DFT results

According to GGA-PBEsol, Ge3Si4 [R-3m] has a formation energy of 0.01 eV per atom. According to r²SCAN, Sn6CSi3 [R3m] has a formation energy of 0.40 eV per atom. According to rVV10, ScSb3Se2Te4 [R3m] has a formation energy of -0.46 eV per atom. At the HSE level, ScNb2B6 [P6/mmm] (remark: doubtful: it includes the strain energy of another functional's geometry) shows a formation energy of -0.94 eV per atom. At the GGA-PBEsol level, Ru2Ge [P-62m] shows a formation energy of 0.04 eV per atom. At the vdW-DF-cx level, HgCrF6 [R-3] (remark: doubtful: it includes the strain energy of another functional's geometry) shows a formation energy of -2.24 eV per atom. According to r²SCAN, Ti4Ni4In2SbAs [I-4] has a formation energy of -0.58 eV per atom. At the r²SCAN+D3(BJ)-ATM level, Li2SiS3 [Cmc2_1] shows a formation energy of -1.28 eV per atom. At the r²SCAN+rVV10 level, K2SrPb2Se4 [C2/m] shows a formation energy of -1.22 eV per atom. According to DFT-LDA, LaYIn2Sc4Te4 [I4mm] has a formation energy of -0.74 eV per atom. According to optB86b-vdW, YNbO4 [P2/c] has a formation energy of -3.35 eV per atom. At the GGA-PBEsol level, ScPtCuZn [F-43m] shows a formation energy of -0.62 eV per atom.